RhInBi (space group F-43m) was studied in MACE-MPA-0 (machine-learned potential), where its bulk modulus equals 64 GPa.
Within PET-OMat-S (machine-learned potential), TaNi5 (space group Cmmm) is found to have a bulk modulus of 206 GPa.
Within r2SCAN meta-GGA, TaVFe (space group Imma) is found to have a bulk modulus of 246 GPa.
Within DFT (PBEsol), Ba2Cu4Zn5 (space group C2/m) is found to have a bulk modulus of 54 GPa.